atomic Cl adsorbed on amorphous SiO2 with 4.1 F per nm², coverage of 0.69 nm⁻² | RPBE-D3//r²SCAN+rVV10 (remark: not checked against measurements; one small patch, and a learned potential made the glass; the surface is metastable, as it has a lower form) | adsorption energy (negative if bound) -0.32 eV | adsorption energy (against half a free Cl2 molecule) 0.98 eV
MeOH adsorbed on Si(100)-(2×1), with one F on each dimer atom, not dissociated, surface concentration 0.85E14 cm-2 | rev-vdW-DF2//r²SCAN+rVV10 (remark: not checked against measurements) | adsorption energy (negative if bound) -0.49 eV
ZrCl4 adsorbed on fluorinated bixbyite Y2O3(111), with 3.1 bridging F per nm², coverage 0.52 per nm², intact | HSE06-D3//r²SCAN+rVV10 (remark: not checked against measurements; partly dissociated, with a bond stretched by over 18%; at best metastable, as a reacted form is lower in r2SCAN+rVV10) | adsorption energy (negative if bound) -3.48 eV
HF on p(2×2)-O/Ir(111), 0.25 ML O in fcc hollows, not dissociated, surface concentration 0.98E14 cm-2 | rev-vdW-DF2 (remark: not checked against measurements; at best metastable, as a reacted form is lower in r2SCAN+rVV10) | adsorption energy (negative if bound) -0.26 eV
adsorbed BCl3 on Ru(0001) | r²SCAN+rVV10//rev-vdW-DF2 (remark: the same calculation in rev-vdW-DF2 missed its lab check) | adsorption energy (negative if bound) -2.03 eV | formation energy (against HCl(g), BH3(g) and H2(g)) -4.44 eV
bis(1-dimethylamino-2-methyl-2-propoxo)germanium adsorbed on bare Cu(111), not dissociated, surface concentration 0.67E14 cm-2 | rev-vdW-DF2 (remark: the same calculation in r2SCAN+rVV10 missed its lab check) | adsorption energy (negative if bound) -1.71 eV
adsorbed CH2CCHCCH on Al-terminated θ-CuAl2(001) | RPBE//rev-vdW-DF2 (remark: the same calculation in rev-vdW-DF2 missed its lab check) | adsorption energy (negative if bound) -2.43 eV | formation energy (against CH4(g) and H2(g)) 7.22 eV
SiH2Cl2 adsorbate on the clean (110) face of rutile-structured TiO2, not dissociated, surface concentration 0.87E14 cm-2 | r²SCAN+rVV10 (remark: not checked against measurements; depends on the slab's thickness; at best metastable, as a reacted form is lower in r2SCAN+rVV10) | adsorption energy (negative if bound) -0.83 eV